compound & symmetry & case & functional & remark & mean electron mass [m_e] \\
\hline
In$_{4}$CdP$_{4}$S & R3m & under biaxial strain of +1% in the (0001) plane & DFT (PBEsol) & - & 0.05 \\
Pb$_{4}$Sr$_{2}$O$_{4}$BrCl$_{3}$ & P1 & under biaxial strain of -3% in the (001) plane & r2SCAN+rVV10 & - & 0.61 \\
C$_{6}$H$_{10}$Cl$_{4}$N$_{4}$Pt & P-1 & under 2 GPa & rVV10 & - & 2.49 \\
CS$_{2}$ & Cmce & under 1 GPa & rev-vdW-DF2 & doubtful: two programs disagree under rev-vdW-DF2 & 0.77 \\
Cs$_{2}$SeI$_{6}$ & Fm-3m & - & r2SCAN meta-GGA & - & 0.28 \\
Pb$_{3}$S$_{2}$Te & C2/m & C2/m-type ordering & optPBE-vdW & doubtful & 0.16 \\
ordered Sn$_{2.5}$Si$_{0.5}$N$_{4}$ & R-3m & - & r2SCAN meta-GGA & - & 0.14 \\
spinel Ga$_{2}$ZnO$_{4}$ & Fd-3m & uniaxial [001] strain of +0.8% & PBEsol+U & - & 0.24 \\
C20H17ClN2O4 & P1 & at 8 GPa & MGGAC & doubtful & 3.08 \\
C$_{6}$H$_{2}$Cl$_{2}$N$_{2}$O & P2$_{1}$2$_{1}$2$_{1}$ & - & HSE06+D3(BJ) & - & 3.96 \\
Sr$_{2}$NaKCl$_{6}$ & R3 & uniaxial strain ∥ [11-20]: +2.25%, transverse dimensions constant & PBEsol+D3(BJ) & - & 0.43 \\
Sn$_{2}$ScNaO$_{6}$ & R3 & - & DFT (PBEsol) & - & 0.39 \\